Computed values

crystal	symmetry	functional	mean interatomic distance between copper and its 12 nearest neighbouring atoms [Å]
intermetallic MoAl3Cu2	#44	DFT (PBEsol)	2.738